Calculated properties

formula; symmetry; case; theory; remark; result
the gas-phase ligand exchange Zr(CH3)F3 + Al(CH3)3 → Zr(CH3)2F2 + Al(CH3)2F; -; -; collision-limit rate theory on PW6B95-D3(BJ)//ωB97X-D3(BJ); "not checked against measurements; no saddle was found, and the real rate may be far lower; the pair may be trapped as a complex"; "upper limit to log₁₀ k at 100 °C (high-pressure limit, k in cm³ molecule⁻¹ s⁻¹) -11.9; upper limit to log₁₀ k at 200 °C (high-pressure limit, k in cm³ molecule⁻¹ s⁻¹) -11.1; upper limit to log₁₀ k at 300 °C (high-pressure limit, k in cm³ molecule⁻¹ s⁻¹) -10.6; upper limit to log₁₀ k at 400 °C (high-pressure limit, k in cm³ molecule⁻¹ s⁻¹) -10.3"
hafnium oxide (HfO2); #29; C_O-V_O associate, charge +1, spin 1/2, on the O site with 4 Hf at a mean 2.18 Å and the O site with 4 Hf at a mean 2.18 Å, about C1 symmetry, nucleus: Hf with 6 O at 2.06 to 2.34 Å and 1 C at 2.44 Å, 2.44 Å from the atom with the most spin; r2SCAN on HSE06 geometries; "this charge is never the stable one; the electron may be partly the host's own"; Voronoi spin population of the atom 0.038 electrons
pristine (0001) facet of Co; -; ordered monolayer of the carboxylic acid C19H38O2 (R-COOH → RCOO* + ½ H2, R = octadecyl), 3.81 molecules/nm², 1 per cell; optB88-vdW on rev-vdW-DF2 geometries; not checked against measurements; per-molecule reaction energy ΔEr (from the uncoated surface and gaseous reactant, ΔEr < 0 favorable) -3.18 eV
O2 as a molecular interstitial in an amorphous oxide with cation composition In:Zn = 1:1; -; -; r²SCAN; "a learned potential made the glass; not checked against measurements, and a related check on crystals missed"; "standard deviation among sites neighboring voids of the 0/-2 charge-state transition level 0.16 eV; standard deviation among sites neighboring voids of the 0/-1 charge-state transition level 0.21 eV"
HfSiO4; I41/amd; B on Si's site next to P on Si's site, charge -1, spin 1/2, about C1 symmetry, nucleus: Si with 4 O at 1.62 to 1.63 Å, 5.49 Å from the atom with the most spin; r2SCAN on HSE06 geometries; "this charge is never the stable one; the isotropic part lacks core polarization"; "²⁹Si Fermi contact term -1.86 MHz; ²⁹Si dipolar hyperfine coupling T (A∥ = a_iso + 2T) -0.22 MHz"
surface obtained by adding 1.5 Cl atoms per nm² to the bare (110) face of GaAs; -; recoil ejection of Cl from the surface, topmost Cl, bonded to 1 surface Ga atom, initial velocity along the outward normal, 1.35 nm² supercell, T = 0 K; r²SCAN; not checked against measurements; frozen-geometry removal energy E_rem of neutral Cl 4.08 eV
bond-breaking step that turns adsorbed SiH2 into adsorbed SiH plus hydrogen adatom on Co/Si-terminated CoSi2(110); -; -; r2SCAN+rVV10//rev-vdW-DF2; "the same calculation in rev-vdW-DF2 missed its lab check; the saddle has no imaginary mode on a rigid slab; the top lies below the separated reactants or products"; reaction barrier measured from the adsorbed reactant -0.05 eV
SiH2Cl adsorbed on Ru/Si-terminated CsCl-type RuSi(110) precovered with 6.2 CO per nm²; -; 0.97 nm² surface supercell; optB88-vdW//rev-vdW-DF2; the same calculation in rev-vdW-DF2 missed its lab check on clean surfaces; "formation energy relative to SiH4(g), HCl(g) and H2(g) -1.84 eV; change in adsorption energy relative to the clean surface (positive = weaker binding) 0.30 eV"
initially bare In0.5Ga0.5As(110), after adsorbing 12.3 Cl per nm²; -; removal of one surface atom as InCl(g), 1.46 nm² cell; HSE06//r2SCAN+rVV10; "not checked against measurements; a rebuilt layer, which a real surface needn't reach; an upper bound; the alloy is an ordered stand-in"; E_removal (easiest site found, any ligands from the surface) 1.49 eV
bixbyite indium oxide; #206; Ag_In defect, charge +1, spin 1/2, on the In site with 6 O at a mean 2.18 Å, about Ci symmetry, nucleus: O with 1 Ag at 2.04 Å and 3 In at 2.21 to 2.26 Å, 2.04 Å from the atom with the most spin, mean of 4 alike; HSE06; -; "¹⁷O A_iso -9.35 MHz; axial component of the ¹⁷O hyperfine tensor, (A∥ − A_iso)/2 -6.64 MHz; electric quadrupole interaction constant eQV_zz/h of O-17 -7.51 MHz; asymmetry of the EFG tensor 0.23; Voronoi spin population of the atom 0.036 electrons; l = 0 projected spin population in the atom's PAW sphere 0.001 electrons"
substitutional Sc impurity at a lattice site 3.9 Å beneath the (100) surface of Pd; -; -; BEEF-vdW on rescaled rev-vdW-DF2 geometries; the same calculation in rev-vdW-DF2 missed its lab check on pure metals; reaction energy ΔE for host + Sc(s) → Sc-substituted host + Pd(s) -3.72 eV
W(110), with half a layer of O in threefold hollows (2×1); -; "C atom (in C2H5; bonded to 3 H and C) of the adsorbed product of the step ZnEt2 → ZnEt* + Et*, coverage 0.88 per nm²"; RPBE ΔSCF on r2SCAN+rVV10 geometries; "its lab check passed, but had no case like this; the product may have lower forms"; C 1s BE (vs. EF, one-point calibration to experiment) 284.20 eV
amorphous phase of In-Ga-Zn-O with 3:2:1 cation stoichiometry; -; "In atom (bonded to 5 O; to 6 O without the defect; 2.26 Å from the defect) at an O vacancy (charge 0; the missing O was bonded to 4 In; nearest metals In at 1.7 Å, In at 2.1 Å, In at 2.1 Å, In at 2.3 Å and Ga at 3.3 Å)"; HSE06 on r2SCAN geometries; "such values missed their lab check, which had only other elements; a learned potential made the glass"; nuclear quadrupole interaction constant C_Q(¹¹⁵In) -205 MHz
gaseous MoBr2(CO)4; -; name: dibromotetracarbonylmolybdenum; binary-encounter-Bethe (BEB) theory on G0W0 levels//ωB97X-D3(BJ); not checked against measurements; "total ionisation cross section σ_ion for 10 eV electrons 0.491 Å²; total ionisation cross section σ_ion for 12 eV electrons 2.21 Å²; total ionisation cross section σ_ion for 15 eV electrons 5.37 Å²; total ionisation cross section σ_ion for 20 eV electrons 10.5 Å²; total ionisation cross section σ_ion for 30 eV electrons 18.4 Å²; total ionisation cross section σ_ion for 50 eV electrons 24.5 Å²"
H/Ge(111) at a coverage of one H on every top-layer Ge atom; -; etch step (*Ge)Si(OH)3 + HCl(g) → *GeH + SiCl(OH)3(g) (HCl breaking the last Si-Ge back bond), 1.25 nm² supercell; r2SCAN+rVV10; -; "vibrational zero-point correction to ΔE‡ with respect to the pre-reaction adsorption complex -0.04 eV; change in zero-point energy from the separated reactants to the transition state 0.02 eV; zero-point energy correction to the adsorption energy prior to reaction 0.07 eV; vibrational zero-point energy of the separated products relative to that of the separated reactants 0.03 eV"
sapphire (alumina); -; Zr_Al-H_i associate, charge state -2, total spin 1, approximate point group C3; r2SCAN on HSE06 geometries; -; "total net spin on aluminum atoms 0.12 electrons; total net spin on hydrogen atoms 0.13 electrons; total net spin on oxygen atoms 0.55 electrons; total net spin on zirconium atoms 1.20 electrons"